Computed values

Calculations on dimethylaluminium isopropoxide adsorbed on bare aluminum (111) (coverage 0.91 per nm², intact) with r²SCAN+rVV10 yield a min. d(O–Al), adsorbate O to surface Al of 1.87 angstrom, a largest Al-O bond length change upon adsorption of 0.149 angstrom, a largest C-O bond length change upon adsorption of 0.043 angstrom and a largest Al-C bond length change upon adsorption of 0.034 angstrom.

With r²SCAN+rVV10, we obtain for acetic acid adsorbed on fluorinated α-Al2O3(0001), with 5.1 terminal F and 5.1 bridging F per nm² (coverage 0.73 per nm², intact) (remark: a bond of the surface opens) a min. d(O–Al), adsorbate O to surface Al of 1.85 angstrom, a shortest H···F hydrogen-bond distance (adsorbate O-H donor) of 1.63 angstrom, a largest C-O bond length change upon adsorption of -0.064 angstrom, a largest O-H bond length change upon adsorption of 0.023 angstrom and a largest change in carbon-carbon bond length on adsorption of -0.018 angstrom.